First-principles data

| formula | space group | theory | remark | result | lab value |
|---|---|---|---|---|---|
| GdAlO$_{3}$ perovskite | - | Boltzmann equation in the hybrid HSE06 | without scattering by spins | lattice thermal conductivity anisotropy ratio κ$_{max}$/κ$_{min}$ at 300 K (BTE, HSE06) 1.28; κ$_{L}$ along the lowest-κ$_{L}$ direction (HSE06, 300 K) 8.58 W/mK; orientationally averaged κ$_{ph}$ at T = 300 K from the BTE with HSE06 force constants 9.95 W/mK | - |
| GaGeO$_{3}$ | P$\bar{3}$1m, trigonal | Boltzmann equation in the hybrid HSE06 | - | lattice thermal conductivity anisotropy ratio κ$_{max}$/κ$_{min}$ at 300 K (BTE, HSE06) 1.88; HSE06-BTE phonon thermal conductivity at 300 K, minimised over all directions 23.43 W/mK; average frequency-normalised phonon broadening at 300 K at the HSE06 level 1.0 %; orientationally averaged κ$_{ph}$ at T = 300 K from the BTE with HSE06 force constants 37.11 W/mK | - |
| ZnNiGe2O6 | C2/c | Boltzmann equation in the hybrid HSE06 | without scattering by spins | lattice thermal conductivity anisotropy ratio κ$_{max}$/κ$_{min}$ at 300 K (BTE, HSE06) 2.22; HSE06-BTE phonon thermal conductivity at 300 K, minimised over all directions 4.04 W/mK; orientation-averaged phonon thermal conductivity at 300 K calculated with the HSE06 hybrid functional 6.02 W/mK | - |
| RbGd2CuS4 | Cmcm | Boltzmann equation in the hybrid HSE06 | without scattering by spins | lattice thermal conductivity anisotropy ratio κ$_{max}$/κ$_{min}$ at 300 K (BTE, HSE06) 1.86; HSE06-BTE phonon thermal conductivity at 300 K, minimised over all directions 2.03 W/mK; orientation-averaged phonon thermal conductivity at 300 K calculated with the HSE06 hybrid functional 2.64 W/mK | - |
| Cr$_{3}$(P$_{2}$O$_{7}$)$_{2}$ | P$\bar{1}$, triclinic | Boltzmann equation in the hybrid HSE06 | without scattering by spins | lattice thermal conductivity anisotropy ratio κ$_{max}$/κ$_{min}$ at 300 K (BTE, HSE06) 1.77; HSE06-BTE phonon thermal conductivity at 300 K, minimised over all directions 4.95 W/mK; orientation-averaged phonon thermal conductivity at 300 K calculated with the HSE06 hybrid functional 7.08 W/mK | - |
| Y2Te5 | Cmcm | Boltzmann equation in the hybrid HSE06+D3 | without scattering by electrons; metallic, and in good metals electrons carry most of the heat; the lattice part leaves out scattering by electrons, so may be too high | lattice thermal conductivity anisotropy ratio κ$_{max}$/κ$_{min}$ at 300 K (BTE, HSE06) 4.33; HSE06-BTE phonon thermal conductivity at 300 K, minimised over all directions 1.30 W/mK; orientation-averaged phonon thermal conductivity at 300 K calculated with the HSE06 hybrid functional 4.15 W/mK | - |
| HfSe$_{5}$ | Cmcm, orthorhombic | Boltzmann equation in the hybrid HSE06+D3 | without scattering by electrons, k-mesh untested | lattice thermal conductivity anisotropy ratio κ$_{max}$/κ$_{min}$ at 300 K (BTE, HSE06) 6.85; HSE06-BTE phonon thermal conductivity at 300 K, minimised over all directions 0.97 W/mK; orientationally averaged κ$_{ph}$ at T = 300 K from the BTE with HSE06 force constants 3.43 W/mK; HSE06 mean lattice thermal conductivity κ$_{lat}$ at 300 K including boundary scattering in 50 nm grains 2.4 W/mK | - |
| inverse spinel NiFe$_{2}$O$_{4}$ | Imma, orthorhombic | Boltzmann equation in the hybrid HSE06 | without scattering by spins | lattice thermal conductivity anisotropy ratio κ$_{max}$/κ$_{min}$ at 300 K (BTE, HSE06) 1.07; HSE06-BTE phonon thermal conductivity at 300 K, minimised over all directions 26.58 W/mK; orientation-averaged phonon thermal conductivity at 300 K calculated with the HSE06 hybrid functional 27.5 W/mK | NiFe2O4 (inverse spinel, Fd-3m): thermal conductivity 3.8 W/(m K) (298 K, approximate value) |
| spinel Fe$_{2}$GeO$_{4}$ | - | Boltzmann equation in the hybrid HSE06 | without scattering by spins, k-mesh untested | lattice thermal conductivity anisotropy ratio κ$_{max}$/κ$_{min}$ at 300 K (BTE, HSE06) 1.10; HSE06-BTE phonon thermal conductivity at 300 K, minimised over all directions 10.77 W/mK; orientation-averaged phonon thermal conductivity at 300 K calculated with the HSE06 hybrid functional 11.5 W/mK | - |
| HfVO$_{4}$ | C2/m, monoclinic | Boltzmann equation in the hybrid HSE06 | without scattering by spins | lattice thermal conductivity anisotropy ratio κ$_{max}$/κ$_{min}$ at 300 K (BTE, HSE06) 1.90; HSE06-BTE phonon thermal conductivity at 300 K, minimised over all directions 5.10 W/mK; orientation-averaged phonon thermal conductivity at 300 K calculated with the HSE06 hybrid functional 7.3 W/mK | - |
| wolframite-type MnMoO$_{4}$ | - | Boltzmann equation in the hybrid HSE06 | without scattering by spins | lattice thermal conductivity anisotropy ratio κ$_{max}$/κ$_{min}$ at 300 K (BTE, HSE06) 3.06; HSE06-BTE phonon thermal conductivity at 300 K, minimised over all directions 1.56 W/mK; orientationally averaged κ$_{ph}$ at T = 300 K from the BTE with HSE06 force constants 3.10 W/mK | - |
| HfMoN2 | Pnma | Boltzmann equation in the hybrid HSE06 | without scattering by electrons; metallic, and in good metals electrons carry most of the heat; the lattice part leaves out scattering by electrons, so may be too high | lattice thermal conductivity anisotropy ratio κ$_{max}$/κ$_{min}$ at 300 K (BTE, HSE06) 2.29; HSE06-BTE phonon thermal conductivity at 300 K, minimised over all directions 11.15 W/mK; orientationally averaged κ$_{ph}$ at T = 300 K from the BTE with HSE06 force constants 16.22 W/mK; HSE06 mean lattice thermal conductivity κ$_{lat}$ at 300 K including boundary scattering in 20 nm grains 5.29 W/mK | - |
| Sc2GaP | Cmcm | Boltzmann equation in the hybrid HSE06 | without scattering by electrons; metallic, and in good metals electrons carry most of the heat; the lattice part leaves out scattering by electrons, so may be too high | lattice thermal conductivity anisotropy ratio κ$_{max}$/κ$_{min}$ at 300 K (BTE, HSE06) 2.95; HSE06-BTE phonon thermal conductivity at 300 K, minimised over all directions 5.11 W/mK; orientationally averaged κ$_{ph}$ at T = 300 K from the BTE with HSE06 force constants 11.02 W/mK | - |
| CaCrTeO$_{6}$ | Cc, monoclinic | Boltzmann equation in the hybrid HSE06 | without scattering by spins | lattice thermal conductivity anisotropy ratio κ$_{max}$/κ$_{min}$ at 300 K (BTE, HSE06) 2.37; HSE06-BTE phonon thermal conductivity at 300 K, minimised over all directions 2.82 W/mK; orientation-averaged phonon thermal conductivity at 300 K calculated with the HSE06 hybrid functional 5.26 W/mK | - |